DFT results

fluorite PtAl2(110) with 16.2 O atoms per nm², deposited at random and annealed (mean of 2 samples, 148 Å² surface cell) was studied in r²SCAN (remark: not checked against measurements), where its k∥-conserving fraction of electron reflection equals 0.29 and its fraction of electrons reflected into a different band equals 0.53.